First-principles data

crystal  space group  method  remark  magnetization M [μB/atom]  expt.
LaMn2Si2  I4/mmm  DFT-PBE  -  0.00  saturation moment per atom 0.616 μB (ThCr2Si2 type, powder, 4.2 K, at 20 kOe, Faraday method)
Li5 Mn1 O4  C2/m  DFT-PBE  -  0.00  -
B6 Hf1 Ta2  C2/m  DFT-PBE  -  0.00  -
Sc3B2N4  P-1  DFT (r2SCAN)  -  0.00  -
Cs1 Li2 Rb1 Si4  Imma  DFT (r2SCAN)  -  0.00  -
La1 Pt5 Sn1  R-3m  DFT (r2SCAN)  -  0.00  -
cesium tetraiodocadmate  I-42m  HSEsol  -  0.00  -
CuNiF4  Cmmm  r2SCAN+U  -  0.00  -
I1 Pt1 Te2  P2/m  r2SCAN+rVV10  -  0.00  -
P3 Y4  R-3m  r2SCANh  -  0.00  -
Tl2TcCl6  Fm-3m  DFT (r2SCAN)  -  0.00  -
TlV3O6(SeO3)2  P63  r2SCAN+rVV10  -  0.00  -
Ag2 Na3 Te10 Tm5  C2/m  HSEsol  4f moments left out  0.00  -
Ag6 F9 V2  C2/c  DFT (r2SCAN)  the magnetic order is undecided  0.20  -
Ti2Nb4HgSn  Pmmm  DFT (r2SCAN)  -  0.00  -
LiMg5NiMnO8  Immm  r2SCAN+rVV10  -  0.00  -
Si2H4O(OH)Cl  P1  r2SCAN+rVV10  -  0.00  -
Al4 Ca1 Rh1 Si2  P4/mmm  DFT (r2SCAN)  -  0.00  -
NaOH  I41md  r2SCAN+D3  -  0.00  -
Cu1 K2 Lu2 O5  P-3m1  r2SCAN+rVV10  the magnetic order is undecided  0.10  -
Ac1 La1 N3  I213  DFT (r2SCAN)  -  0.00  -
As1 Mn1 Ra1 Sb1  P4/nmm  DFT (r2SCAN)  -  0.00  -
SrFeOSe  P63mc  r2SCAN+rVV10  -  0.00  -
potassium diiodoaurate  I4/mcm  r2SCAN+rVV10  -  0.00  -